First-principles data

compound & symmetry & system & theory & remark & result \\
\hline
MoCo$_2$NiSi$_5$ & Cm, No. 8 & +0.5% uniaxial deformation along [001] & GFN1-xTB (tight binding) & - & E(ε) − E(0) 0.122 meV/atom; axial stress under uniaxial loading (tensile positive) 0.337 GPa \\
Sr$_5$Bi$_2$OS & P4/mmm, No. 123 & - & PBEsol & - & elastic stiffness coefficient c$_{13}$ 21.85 GPa; elastic stiffness coefficient c$_{33}$ 85.31 GPa; elastic stiffness coefficient c$_{44}$ 23.50 GPa; ν$_{VRH}$ 0.230; polycrystalline P-wave velocity 3.829 km s⁻¹; polycrystalline transverse sound velocity 2.267 km s⁻¹ \\
CoNi & P4/nmm, No. 129 & - & LDA & - & ΔE$_f$ 0.00 eV/atom \\
Ta3VC4 & Pm-3m & +1.6% uniaxial strain along [001], other dimensions held & r²SCAN & - & DOS near E$_F$ (about ±0.2 eV) 0.447 states/eV per atom; E(ε) − E(0) 4.816 meV/atom; axial stress under uniaxial loading (tensile positive) 9.218 GPa \\
GeSi4C & Imm2 & +0.8% uniaxial strain along [010] & GFN1-xTB (tight binding) & - & E(ε) − E(0) 0.536 meV/atom; axial stress under uniaxial loading (tensile positive) 1.178 GPa \\
C5As4 & R3c & at 2 GPa & r2SCAN+rVV10 & - & atomic volume 13.4 Å³/atom \\
ordered LaTa$_{0.5}$Nb$_{0.5}$O$_4$ & C2, No. 5 & -1.6% biaxial strain parallel to (100) & PBEsol & doubtful & hole effective mass m$_h$* harmonically averaged over directions 2.468 m₀ \\
Co4PtPd2Ni3 & P4mm & at 10 GPa & PBEsol & - & DOS near E$_F$ (about ±0.2 eV) 1.268 states/eV per atom; DOS spin polarization near E$_F$ -69.23 %; largest local magnetic moment (spin contribution) 1.824 μ_B \\